First-principles data

r2SCAN gives C on P's site next to P on In's site in zinc-blende InP (space group F-43m) (charge -1) (remark: such values missed their lab check, which had only other elements; one k-point can split like atoms by about 0.3 eV) an initial-state P 2p core-level binding energy shift relative to the pristine crystal for an atom 0.9 Å from the defect center of 1.10 eV, an initial-state contribution to the In 3d XPS binding-energy shift from the pristine crystal, averaged over 3 atoms 2.8 Å from the defect centre of 0.03 eV, an initial-state contribution to the P 2p XPS binding-energy shift from the pristine crystal, averaged over 3 atoms 3.2 Å from the defect centre of -0.19 eV, an initial-state contribution to the P 2p XPS binding-energy shift from the pristine crystal, averaged over 6 atoms 4.2 Å from the defect centre of -0.21 eV, an initial-state contribution to the In 3d XPS binding-energy shift from the pristine crystal, averaged over 6 atoms 4.4 Å from the defect centre of -0.28 eV and an initial-state contribution to the P 2p XPS binding-energy shift from the pristine crystal, averaged over 2 atoms 4.9 Å from the defect centre of -0.15 eV.